## ScCd2BiO6 in R3
PBEsol results
lowest q = 0 optical phonon frequency ν_opt (minus sign if imaginary): 90.11 cm^-1

## RbMgAgTe2 in I-4m2
r2SCAN results
lowest q = 0 optical phonon frequency ν_opt (minus sign if imaginary): 44.73 cm^-1
average high-frequency dielectric constant: 5.391
n_∞ (orientational average): 2.322

## NaAgO2 in C2/c
HSEsol+SOC results
lowest q = 0 optical phonon frequency ν_opt (minus sign if imaginary): 119.4 cm^-1

## MgLi2SnTe4 in I-4, at 1 GPa
PBEsol results
lowest q = 0 optical phonon frequency ν_opt (minus sign if imaginary): 31.45 cm^-1

## CuSn2 in Pnnm, on the lattice of AuSn2
HSE06 results
lowest q = 0 optical phonon frequency ν_opt (minus sign if imaginary): 28.55 cm^-1

## Ta5Al in Cmmm
HSE06 results
lowest q = 0 optical phonon frequency ν_opt (minus sign if imaginary): 68.61 cm^-1

## Sr2AlAsO6 in Fm-3m
PBEsol results
lowest q = 0 optical phonon frequency ν_opt (minus sign if imaginary): 94.43 cm^-1
average high-frequency dielectric constant: 4.189
n_∞ (orientational average): 2.047
signed birefringence (n_ε − n_ω): 0.000

## PdSe2Br2Cl4 in P-1, at 6 GPa
rVV10 results
remark: doubtful: the cells may differ in a second way, such as a distortion that only some of them made, so their differences needn't come from the stated change
lowest q = 0 optical phonon frequency ν_opt (minus sign if imaginary): 46.61 cm^-1

## Cr2Mn3Al in P4/mmm, at 20 GPa
PET-OMat-S (machine-learned potential) results
lowest q = 0 optical phonon frequency ν_opt (minus sign if imaginary): 157.2 cm^-1

## NiPd2In3 in P-3m1
r2SCAN results
lowest q = 0 optical phonon frequency ν_opt (minus sign if imaginary): 60.94 cm^-1

## CaNbB4 in P6/mmm
PBEsol results
lowest q = 0 optical phonon frequency ν_opt (minus sign if imaginary): 209.8 cm^-1
basal-plane resistivity due to electron-phonon scattering at 300 K: 14.55 μΩ-cm
c-axis electron-phonon resistivity at 300 K: 31.97 μΩ-cm
electron-phonon interaction constant lambda: 0.392
electronic mean free path at T = 300 K: 8.244 nm

## CsRbKSb in F-43m
PBEsol results
lowest q = 0 optical phonon frequency ν_opt (minus sign if imaginary): 47.78 cm^-1
signed birefringence (n_ε − n_ω): 0.000

## CaAuAg in Imm2
PET-OMAD-S (machine-learned potential) results
lowest q = 0 optical phonon frequency ν_opt (minus sign if imaginary): 47.58 cm^-1

## CdI2-type hafnium diselenide, at 6 GPa
rev-vdW-DF2 results
lowest q = 0 optical phonon frequency ν_opt (minus sign if imaginary): 113.9 cm^-1

## yttrium niobate in C2/m
MACE-MPA-0 (machine-learned potential) results
lowest q = 0 optical phonon frequency ν_opt (minus sign if imaginary): -42.34 cm^-1

## Mg2Al3GaO8 in Cm
r2SCAN results
lowest q = 0 optical phonon frequency ν_opt (minus sign if imaginary): 94.72 cm^-1
average high-frequency dielectric constant: 3.252
n_∞ (orientational average): 1.803

## Pb2Sn2SeTe3 in R3m, +1% biaxial strain in the (0001) plane
HSE06 results
remark: doubtful: the cells may differ in a second way, such as a distortion that only some of them made, so their differences needn't come from the stated change
lowest q = 0 optical phonon frequency ν_opt (minus sign if imaginary): -45.07 cm^-1

## Co2HfSi2 in I4/mmm, +0.75% biaxial strain in the (100) plane
CHGNet 0.3.0 (machine-learned potential) results
lowest q = 0 optical phonon frequency ν_opt (minus sign if imaginary): 67.12 cm^-1

## Be2Al2Si2P5N in P1, -3.6% uniaxial strain along [100], other dimensions held
r2SCAN results
lowest q = 0 optical phonon frequency ν_opt (minus sign if imaginary): 129.1 cm^-1

## Cs2TiBr5I in I4mm, +1% biaxial strain in the (110) plane, other dimensions held
r2SCAN results
lowest q = 0 optical phonon frequency ν_opt (minus sign if imaginary): 27.34 cm^-1
average high-frequency dielectric constant: 3.644
n_∞ (orientational average): 1.909

## Y6C3Se2S in C2/m, +1.5% biaxial strain in the (001) plane
PBEsol results
lowest q = 0 optical phonon frequency ν_opt (minus sign if imaginary): 117.9 cm^-1

## Mg2MnHf3Ir6 in Immm
r2SCAN results
lowest q = 0 optical phonon frequency ν_opt (minus sign if imaginary): 79.00 cm^-1

## HfNbSi2C4 in P3m1, -0.75% biaxial strain in the (0001) plane
PBEsol results
lowest q = 0 optical phonon frequency ν_opt (minus sign if imaginary): 40.85 cm^-1

## Ga6AsP2Sb3 in C2/m, on the lattice of In6AsP2Sb3
PET-OMAD-S (machine-learned potential) results
lowest q = 0 optical phonon frequency ν_opt (minus sign if imaginary): -56.03 cm^-1